| Crystal | Space group | System | Method | Remark | Ionization potential [eV] |
|---|---|---|---|---|---|
| YScN₂ (001) surface | P4/mmm | terminated by ScN over YN, from the bulk band edges | r2SCAN meta-GGA | - | 4.34 |
| Ta₂O₅ (ditantalum pentoxide) | Pmmn | (100) facet, terminated by Ta₂O₅ over Ta₂O₅, from the bulk band edges | HSE06 hybrid DFT | - | 7.68 |
| Na₃VOS₃ (110) surface | Cmc2₁ | terminated by NaS over Na, from the bulk band edges | r2SCAN meta-GGA | - | 5.65 |
| Ba₂ErCl₇ (010) surface | P2₁/c | terminated by Ba over Cl and Cl, from the bulk band edges | HSE06 hybrid DFT | 4f levels left out | 7.06 |
| Gd₄GeO₈ (110) surface | Pnma | terminated by Gd over O, O, O, 2 O, Gd, GdO, Ge, GdO, O, O, GdO, Ge, GdO, Gd, 2 O, O, O, O, Gd, Gd, O, O, O, 2 O and Gd, from the bulk band edges | r2SCAN meta-GGA | - | 4.43 |
| Na₂Sn(OH)₆ (disodium tin hexahydroxide) | R3̄ | (011̄2) facet, terminated by H over O and Na, from the bulk band edges | HSE06 hybrid DFT | - | 7.00 |
| Na₂SnO₃ (disodium tin trioxide) | C2/c | (133̄) facet, terminated by O over Na₂SnO, from the bulk band edges | HSE06 hybrid DFT | - | 6.43 |
| GeSiO₄ (112) surface | I4̄ | terminated by O over GeSi, from the bulk band edges | HSE06 hybrid DFT | - | 9.81 |
| Cs₄MnAs₂S₈ (1̄11) surface | P1̄ | terminated by S over 2 Cs, from the bulk band edges | r²SCAN+rVV10 | - | 4.36 |
| LaMg₂NbN₄ (230) surface | Pmn2₁ | terminated by a half layer of La₂Mg₄Nb₂N₆ over N, from the bulk band edges | HSE06 hybrid DFT | - | 3.70 |
| Hf2NiRuSb2 | I-42d | (101) surface, ending in half a plane of HfSb over Ru, HfSb and Ni, from the bulk band edges | r2SCAN meta-GGA | - | 4.04 |
| Ag₂Al₂SeS₃ (001) surface | C2 | terminated by Ag over Se, from the bulk band edges | r2SCAN meta-GGA | - | 5.99 |